DFT results

Q: What does HISS give for the (110) surface of HfTi3Cu2 (P4mm) (8.4 Å film)?
A: The density of states within about 0.2 eV of the Fermi level is 0.712 states/eV per atom.

Task: estimate the HSE06 result for the (10-10) surface of Fe5Si (P-3m1) (6.8 Å film).
Answer: density of states within about 0.2 eV of the Fermi level 0.317 states/eV per atom, spin polarisation near the Fermi level -13.86 % and largest spin moment on one atom 3.058 μB

Q: What does r2SCAN give for the Al₃NiSc₃Si₂(101̄0) surface (P6̄2m, No. 189) (17.0 Å thick film)?
A: The density of states within about 0.2 eV of the Fermi level is 0.380 states/eV per atom.

Task: estimate the r2SCAN result for the AsSc₅Te₅(100) surface (C2/m, No. 12) (12.0 Å thick film).
Answer: density of states within about 0.2 eV of the Fermi level 0.621 states/eV per atom

Q: What does r2SCAN give for the Au₂Pd₅V(100) surface (I4/mmm, No. 139) (5.9 Å thick film)?
A: The density of states within about 0.2 eV of the Fermi level is 0.732 states/eV per atom, the spin polarisation near the Fermi level is 20.64 % and the largest spin moment on one atom is 1.800 μB.

Task: estimate the PBEsol result for the PdTl₂(101) surface (I4/mcm, No. 140) (4.4 Å thick film).
Answer: density of states within about 0.2 eV of the Fermi level 0.485 states/eV per atom

Q: What does optPBE-vdW give for a (10-10) film of Ga₂VZr₆ (film thickness ~13 Å, plane indexed on the ordered lattice, Sn replacing the outermost Ga atoms)?
A: The density of states within about 0.2 eV of the Fermi level is 1.197 states/eV per atom.

Q: What does TASK give for a (10-10) film of Ca₂Ga₆Y (~13 Å thick ({11-20} of the parent hexagonal lattice), outermost Ca replaced by Cd)?
A: The density of states within about 0.2 eV of the Fermi level is 0.422 states/eV per atom.

Task: estimate the r2SCAN result for AuPt₂Y₃Zn₃ (P6̄2m, No. 189).
Answer: density of states within about 0.2 eV of the Fermi level 0.646 states/eV per atom

Task: estimate the r2SCAN result for the AuInSc(112̄0) surface (P6̄m2, No. 187) (4.7 Å thick film) (remark: doubtful).
Answer: density of states within about 0.2 eV of the Fermi level 1.209 states/eV per atom

Task: estimate the vdW-DF-cx result for MnRbSe₂ (I4̄m2, No. 119).
Answer: density of states within about 0.2 eV of the Fermi level 0.456 states/eV per atom, mean Fermi velocity 3.165 10⁵ m/s, spin polarisation near the Fermi level 100 % and largest spin moment on one atom 3.755 μB

Task: estimate the PBEsol result for the (010) surface of La3Al2Sn2 (Immm) (4.6 Å film).
Answer: density of states within about 0.2 eV of the Fermi level 1.044 states/eV per atom

Task: estimate the PBEsol result for a (101) film of Au₃MgZr₂ (~12 Å thick ({301} of the parent tetragonal lattice), outermost Au replaced by Ag).
Answer: density of states within about 0.2 eV of the Fermi level 0.787 states/eV per atom

Task: estimate the r2SCAN result for the GaNiZr₄(101) surface (P4/mcc, No. 124) (4.1 Å thick film).
Answer: density of states within about 0.2 eV of the Fermi level 0.954 states/eV per atom

Q: What does HISS give for a (100) film of Mo₂V₅ (~9 Å thick ({332} of the parent cubic lattice), outermost V replaced by Cr)?
A: The density of states within about 0.2 eV of the Fermi level is 0.608 states/eV per atom.

Task: estimate the LDA result for the Al₄AuSc₅(101) surface (P4/mmm, No. 123) (9.9 Å thick film).
Answer: density of states within about 0.2 eV of the Fermi level 0.844 states/eV per atom

Task: estimate the r2SCAN-L result for As₂B₂GaSb (Imm2, No. 44).
Answer: density of states within about 0.2 eV of the Fermi level 0.064 states/eV per atom

Q: What does HSE06 give for NiPtSi (P4/nmm, No. 129)?
A: The density of states within about 0.2 eV of the Fermi level is 0.086 states/eV per atom.

Task: estimate the LDA result for the GeNiTa(010) surface (Pnma, No. 62) (3.7 Å thick film).
Answer: density of states within about 0.2 eV of the Fermi level 0.979 states/eV per atom

Task: estimate the r2SCAN result for the Au₄Rh(100) surface (I4/m, No. 87) (9.5 Å thick film).
Answer: density of states within about 0.2 eV of the Fermi level 0.933 states/eV per atom

Task: estimate the r2SCAN result for the AlGaHf(001) surface (P4/nmm, No. 129) (20.9 Å thick film).
Answer: density of states within about 0.2 eV of the Fermi level 0.435 states/eV per atom

Task: estimate the r2SCAN result for Co₂Ni₃Pd₂ (Imm2, No. 44).
Answer: density of states within about 0.2 eV of the Fermi level 0.883 states/eV per atom, spin polarisation near the Fermi level -70.74 % and largest spin moment on one atom 2.138 μB

Task: estimate the r2SCAN result for the Ag₃Au₂Pd₂(110) surface (C2/m, No. 12) (11.0 Å thick film).
Answer: density of states within about 0.2 eV of the Fermi level 0.300 states/eV per atom

Q: What does AM05 give for the (110) surface of Sc2RuCo (Fm-3m) (11.0 Å film)?
A: The density of states within about 0.2 eV of the Fermi level is 0.899 states/eV per atom.

Q: What does r2SCAN give for a (100) film of Co₃Ni₂Pt₄ (film thickness ~8 Å, plane indexed on the ordered lattice, Al replacing the outermost Pt atoms)?
A: The density of states within about 0.2 eV of the Fermi level is 0.676 states/eV per atom, the spin polarisation near the Fermi level is -47.36 % and the largest spin moment on one atom is 2.159 μB.

Q: What does HSE06 give for Au₅Ca₄In (P4/mmm, No. 123)?
A: The density of states within about 0.2 eV of the Fermi level is 0.479 states/eV per atom.

Task: estimate the r2SCAN result for the GeHfRu₂(110) surface (Fm3̄m, No. 225) (4.4 Å thick film).
Answer: density of states within about 0.2 eV of the Fermi level 0.639 states/eV per atom

Task: estimate the PBEsol result for the IrMn₂N(112̄0) surface (P6̄m2, No. 187) (11.9 Å thick film) (remark: doubtful).
Answer: density of states within about 0.2 eV of the Fermi level 0.939 states/eV per atom, spin polarisation near the Fermi level 4.65 % and largest spin moment on one atom 2.508 μB

Q: What does r2SCAN give for Fe₂LuSi₂ (I4/mmm, No. 139)?
A: The density of states within about 0.2 eV of the Fermi level is 0.848 states/eV per atom.

Task: estimate the r2SCAN+SOC result for the BPd₆Y₂(0001) surface (R3̄m, No. 166) (9.3 Å thick film).
Answer: density of states within about 0.2 eV of the Fermi level 0.406 states/eV per atom

Q: What does r2SCAN give for the CoGeNb(010) surface (Pnma, No. 62) (3.7 Å thick film)?
A: The density of states within about 0.2 eV of the Fermi level is 0.961 states/eV per atom.

Q: What does PBEsol give for a (11-20) film of Au₄BaLa (film thickness ~7 Å, plane indexed on the ordered lattice, Pt replacing the outermost Au atoms) (remark: doubtful)?
A: The density of states within about 0.2 eV of the Fermi level is 0.531 states/eV per atom.